Compound  Space group  Case  observed  Theory  Remark  Result
MgGd3AlS7  P63  neutral S vacancy (site 1 of 3), 24-atom cell  -  DFT-PBEsol  -  total magnetic moment per cell 42 Bohr magnetons; maximum atom-resolved spin moment 6.924 Bohr magnetons
tetragonal Ag4AlAu5  P4/mmm  -  -  r²SCAN+rVV10  -  electronic DOS in a window of about ±0.2 eV centered on the Fermi energy 0.256 states/eV per atom
trigonal BiCs2F6(10-10) surface  P-3m1  5.6 Å slab  -  DFT (LDA)  doubtful: the average over energy may be far from the value at the Fermi level itself, and can even change the other way  electronic DOS in a window of about ±0.2 eV centered on the Fermi energy 0.564 states/eV per atom
rhombohedral CMo2(11-20) surface  R-3m  10.4 Å slab  bulk CMo2 (hexagonal, L'3 type, P63/mmc): band gap = 0 eV (a metal, no gap)  WC  -  computed Eg 0.00 eV
KNa2P  -  (110) film, with a thickness of about 8 Å, orientation given in the ordered crystal's own axes  -  HSE12  -  ionization energy 3.33 eV
rhombohedral C2HfTi2(11-20) surface  R-3m  4.7 Å slab  -  r²SCAN+SOC  doubtful: it includes the strain energy of another functional's geometry  surface formation energy 2.99 J/m^2
orthorhombic AsCu2LaP  Cmcm  -  -  DFT-PBEsol  -  volume per atom 17.3 Å^3/atom
AlSi2Zr2  -  (100) film, ≈8-Å-thick layer with the outermost Al substituted by Sn, indices in the ordered crystal's lattice basis  -  PBEsol+D3(BJ)-ATM  -  electronic DOS in a window of about ±0.2 eV centered on the Fermi energy 0.439 states/eV per atom
cubic GaTi3  Pm-3m  -  -  SG4  doubtful  Fermi velocity averaged over the Fermi surface 2.031 10⁵ m/s
Hf4CuZn3  P4/mmm  (110) surface, 4.6 Å film  -  DFT-PBEsol  -  WF 4.06 eV
rhombohedral Ag3SSe3V  R3m  phosphorus incorporated on the sulfur sublattice (P_S), site fraction 1/4  -  DFT-r2SCAN  -  length of lattice vector a 8.502 Å; lattice parameter c 10.86 Å; average distance from the dopant site to its 4 nearest neighbors 2.366 Å; relative change in mean atomic volume -0.338 %
tetragonal Al4LaNb2  I4/mmm  neutral lanthanum-on-niobium antisite defect (La_Nb), periodic cell with 28 atoms  -  TM  -  electronic DOS in a window of about ±0.4 eV centered on the Fermi energy 0.631 states/eV per atom
orthorhombic S4SnW  Pmmn  sheet, 4 monolayers  -  DFT-HSE06  -  computed Eg 0.00 eV
L12 MnPt3  Pm-3m  -  ordered moment = 3.64 μB (Cu3Au type, for Mn)  SOGGA  -  electronic DOS in a window of about ±0.4 eV centered on the Fermi energy 0.843 states/eV per atom; spin polarisation near the Fermi level 39.94 %; maximum atom-resolved spin moment 3.681 Bohr magnetons
Hf3TaMn4  P4/mmm  Bi substituting for Ta, 1 in 4  -  SevenNet-0 (machine-learned potential)  -  ΔE_sub 2.10 eV
tetragonal AsCaLi  P4/nmm  -  -  LAK  doubtful: it includes the strain energy of another functional's geometry  heat of formation -1.09 eV atom⁻¹
CaTi2O4-type Al2MgO4  -  gold incorporated on the magnesium sublattice (Au_Mg), site fraction 1/10  -  DFT-r2SCAN  -  length of lattice vector a 2.788 Å; unit cell dimension b 9.210 Å; lattice parameter c 9.433 Å; average distance from the dopant site to its 6 nearest neighbors 2.276 Å; relative change in mean atomic volume 1.546 %
hexagonal InPb3Zr5  P63/mcm  mercury incorporated on the indium sublattice (Hg_In), site fraction 1/4  -  DFT-r2SCAN  -  length of lattice vector a 8.894 Å; lattice parameter c 6.021 Å; average distance from the dopant site to its 8 nearest neighbors 2.928 Å; relative change in mean atomic volume -0.134 %
monoclinic Ag3Au2Pd2(110) surface  C2/m  11.0 Å slab  -  SCAN+rVV10  doubtful: it includes the strain energy of another functional's geometry  surface formation energy 1.68 J/m^2
rhombohedral AuInPd2Sc4(11-20) surface  R-3m  7.1 Å slab  -  DFT-r2SCAN  -  electronic DOS in a window of about ±0.2 eV centered on the Fermi energy 0.839 states/eV per atom
ClHgTl  -  (100) film, ≈9-Å-thick layer with the outermost Cl substituted by I, indices in the ordered crystal's lattice basis  -  HISS  -  computed direct gap Eg,dir 1.877 eV
orthorhombic Cd2MgO3(100) surface  Cmc21  5.3 Å slab  -  DFT (LDA)  doubtful: it includes the strain energy of another functional's geometry  surface formation energy 1.13 J/m^2
Ca5Ag4Zn  P4/mmm  (101) surface, 10.7 Å film  -  DFT-PBEsol  -  electronic DOS in a window of about ±0.2 eV centered on the Fermi energy 0.675 states/eV per atom
monoclinic La2O6ScTi(010) surface  P21/c  5.7 Å slab  -  DFT-r2SCAN  -  CBM depth below vacuum 2.02 eV
cubic Al2IrRh(110) surface  Fm-3m  8.4 Å slab  -  BEEF-vdW  -  WF 5.15 eV
triclinic In5Mg4Zn(100) surface  P-1  10.1 Å slab  -  rev-vdW-DF2  -  WF 3.86 eV
tetragonal CrTa3  P4/mmm  neutral tantalum-site vacancy (V_Ta) (13-fold site), supercell size: 32 atoms, chemical potential limit: Cr-rich  -  PET-OMat-S (machine-learned potential)  -  formation energy E_f 3.39 eV
cubic FH3K4  Pm-3m  neutral fluorine-site vacancy (V_F), periodic cell with 32 atoms  -  DFT-HSE06  -  computed largest Eg near the Fermi energy 2.862 eV; computed electronic gap between occupied and empty levels 1.138 eV; total magnetic moment per cell 1 Bohr magnetons; maximum atom-resolved spin moment 0.013 Bohr magnetons
triclinic HfNiZn11  P-1  neutral carbon interstitial defect (C_i), periodic cell with 26 atoms  -  SG4  -  electronic DOS in a window of about ±0.4 eV centered on the Fermi energy 0.283 states/eV per atom
MgSnC2O6  R-3  neutral C vacancy, 40-atom cell  -  DFT-HSE06  -  average outward movement of the atoms coordinating the defect site 0.355 Å; maximum atomic displacement in the host lattice 0.942 Å
tetragonal BaPt4Si4(001) surface  I4/m  6.9 Å slab  -  DFT-HSE06  -  computed Eg 0.00 eV
Y6In2CO  Fm-3m  neutral O interstitial, 30-atom cell, from the pure elements  -  DFT (LDA)  doubtful: it includes the strain energy of another functional's geometry  formation energy E_f -4.51 eV